Simulation summary

Calculations on ZrSeHI (R3m, No. 160) with r²SCAN+D3(BJ) yield a hole effective mass mh* harmonically averaged over directions of 0.923 m₀.